DFT results

compound, space group, system, method, remark, result
tetragonal LaTiZnGe2, I-4m2, -, PET-OMat-S (machine-learned potential), -, lowest optical phonon at the zone centre (negative if imaginary) 97.71 cm⁻¹
orthorhombic B3NP2, Imm2, -, AM05, -, computed smallest direct gap 0.884 eV
LiTaN2, R-3m, -, rSCAN, -, mean electron effective mass 0.53 m_e
tetragonal Pd2PtCu, P4/mmm, -, EAM (force field), -, shear modulus (Hill average) 57.86 GPa; Young's modulus (Hill average) 156.7 GPa; elastic constant C11 280.9 GPa; elastic constant C12 119.1 GPa; elastic constant C13 155.1 GPa; elastic constant C33 202.9 GPa
orthorhombic ordered HfSn0.5Ge0.5O4, Cmm2, -, PBEsol, -, bulk modulus 213 GPa
kesterite Ag2ZnSnTe4, -, -, r2SCAN, without LO-TO splitting, highest zone-center phonon frequency 179 cm-1
SbAuNiSn, P3m1, -, HSE06, -, bulk modulus 103 GPa
cubic HfPd3, Pm-3m, -, optPBE-vdW, -, lowest optical phonon at the zone centre (negative if imaginary) 103.3 cm⁻¹
tetragonal HgSn4SeTe4, I4mm, fixed PbSn4SeTe4 cell, HSE06, doubtful, density of states within about 0.2 eV of the Fermi level 0.223 states/eV per atom
orthorhombic ordered SrZn2Al0.5Ga0.5Ge, Amm2, -, HSEsol, -, density of states within about 0.4 eV of the Fermi level 0.192 states/eV per atom; highest zone-centre vibration of the computed cell 333.0 cm⁻¹; energy of mixing from SrZn2GaGe and SrZn2AlGe in the I4mm structure 1.568 meV/atom
hexagonal Pt2B, P63/mmc, (0001) in-plane biaxial strain of +2.25%, HSE06, without LO-TO splitting, highest zone-center phonon frequency 479 cm-1
rhombohedral In4BAs4Sb, R3m, -, SevenNet-0 (machine-learned potential), -, volume 27.5 Å³/atom
rhombohedral Pd2In, R3m, -, LDA (VWN), -, density of states within about 0.2 eV of the Fermi level 0.504 states/eV per atom
rhombohedral Ti4MoV3C4, R3m, -, SG4, -, formation energy -0.52 eV/atom
monoclinic VF2Cl2, P2/c, at p = 4.5 GPa, r2SCAN+D3(BJ), -, largest spin moment on one atom 0.905 μB
ScSbGa2O6, Pcc2, -, HSEsol+SOC, -, mean electron effective mass 1.21 m_e